Calculated properties

compound	case	functional	remark	log10 of the prefactor of the reaction from the adsorbed state in s⁻¹ (250 °C)	log10 of the rate constant of the reaction from the adsorbed state in s⁻¹ (250 °C)
a-HfO2 with a surface OH coverage of 6.7 per nm²	reaction [C6H6N]* + GaCl3 → Cl* + [C6H6N]GaCl2 at a full inhibitor layer of aniline (bound by aniline + OH* → C6H6N* + H2O; 4.2 per nm²), less one molecule per cell,, 1.19 nm² slab cell, gas phase at 10 Pa	transition-state theory on r2SCAN+rVV10	not checked against measurements; from a constrained structure, not a true saddle; one patch of a glass that a learned potential made; with estimated vibrations	13.1	6.9
bare copper(111)	reaction CoCp(CO)2 → Co(CO)2* + C5H5* (CoCp(CO)2 = dicarbonyl(cyclopentadienyl)cobalt), 0.88 nm² slab cell, gas phase at 10 Pa	transition-state theory on r2SCAN+rVV10	this method missed its lab check on sticking probabilities; a lower path may exist; a structure isn't fully relaxed; its electronic state is in doubt; the path was followed in a higher electronic state; the saddle may be that of another motion; with estimated vibrations	13.1	7.3
bare Ru(0001)	reaction HfCp2Me2 → Hf(C5H5)Me2* + C5H5* (HfCp2Me2 = bis(cyclopentadienyl)dimethylhafnium) at a full inhibitor layer of 3-hexyne (bound by hexyne → C6H9* + ½ H2; 3.2 per nm²), 1.57 nm² cell, gas at 10 Pa	transition-state theory on r2SCAN+rVV10	not checked against measurements; from a constrained structure, not a true saddle; with estimated vibrations	10.6	-26.8
bare tungsten(110)	reaction Hf(NMe2)4 → Hf(NMe2)3* + NMe2* (Hf(NMe2)4 = tetrakis(dimethylamido)hafnium) at a full inhibitor layer of tris(dimethylamino)(methyl)silane (bound by SiMe(NMe2)3 → SiC5H15N2* + C2H6N*; 1.3 per nm²), 1.48 nm² slab cell, gas phase at 10 Pa	transition-state theory on r2SCAN+rVV10	not checked against measurements; the inhibitors move aside, over an unknown barrier; with estimated vibrations	8.2	-17.8